PBE predicts that scheelite-type KTcO4 (at 3 GPa) has a calculated energy gap of 3.31 eV.